Calculated properties

With r2SCAN meta-GGA, we obtain for Co2S3 (P-31c) a states at the Fermi level of 0.31 per eV per atom.
With r2SCAN meta-GGA, we obtain for monoclinic TiSn2V2S6 (C2/m, No. 12) a states at the Fermi level of 0.26 per eV per atom.